1. CdSnPSb in I2_12_12_1, Al on the Sn site, 1 in every 8 substituted: r2SCAN a-axis lattice constant 6.113 Å, cell parameter along the b axis 6.226 Å, c lattice constant 12.39 Å, doped-site bond distance d_avg, averaged over the 4 nearest neighbours 2.539 Å, change in cell volume per atom -1.550 %
2. Ti6RhNi5 in C2/m, (100) surface, 6.4 Å film: MACE-MPA-0 (machine-learned potential) surface energy 1.9 J m-2
3. Ti4TaNb3C8 in C2/m, neutral vacant Ti site (site 1 of 2), calculated in a cell of 48 atoms: r²SCAN+D3(BJ)-ATM electronic density of states near the Fermi level (within about 0.4 eV) 0.258 states/eV per atom
4. Ti2Cu in Fmmm: r2SCAN electronic density of states near the Fermi level (within about 0.4 eV) 0.655 states/eV per atom
5. HfNb2Mo in P4/mmm, (110) surface, 4.6 Å film: HSE06 vacuum work function 4.4 eV
6. CrFe2Rh in I4/mmm: PET-OMat-S (machine-learned potential) lowest optical-branch frequency at the BZ center (negative for an imaginary mode) 162.2 1/cm
7. Li2Ni13Au5 in I-4, far pair: PBEsol shortest Li–Li distance 4.464 Å
8. LuTlS2 in R-3m, (11-20) surface, 7.7 Å film: HSE06 nearest-neighbor distance averaged over all atoms 2.709 Å, z_max − z_min of the slab's atomic positions 6.038 Å, shortest interatomic distance d_min 2.534 Å
9. Rb9BaCu2Sb4 in P1, middle pair: MS0 (remark: doubtful: it includes the strain energy of another functional's geometry) pair interaction energy (negative = attractive) -0.885 eV
10. SrHf14Si9 in P1, far configuration: PBEsol electronic density of states near the Fermi level (within about 0.4 eV) 0.531 states/eV per atom
11. ScZrNi2(110) surface in Fm-3m, thickness t = 4.5 Å: PBEsol vacuum work function 3.4 eV
12. Pd7Ag in Fm-3m, neutral Ag-on-Pd antisite (next to 2 Ag and 10 Pd), Pd-rich limit, 32-atom supercell: AM05 (remark: doubtful: it includes the strain energy of another functional's geometry) defect formation enthalpy ΔHf -0.2 eV
13. AgAuC2N2S2 in Cc: OFR2 (remark: doubtful: it includes the strain energy of another functional's geometry) enthalpy of formation 0.2 eV atom⁻¹
14. Hf3Pd2NiGaAl2(010) surface in Amm2, thickness t = 18.2 Å: r²SCAN+rVV10 vacuum work function 4.2 eV
15. BeHg3Zn2Te6 in Cm, Bi on the Te site (next to 1 Hg and 3 Zn), 1 in every 18 substituted: r2SCAN a-axis lattice constant 16.38 Å, cell parameter along the b axis 4.381 Å, c lattice constant 10.73 Å, doped-site bond distance d_avg, averaged over the 4 nearest neighbours 2.680 Å, change in cell volume per atom 0.200 %
16. LiCdPSe4(100) surface in I-4, thickness t = 6.2 Å: HSE06 surface energy 0.2 J m-2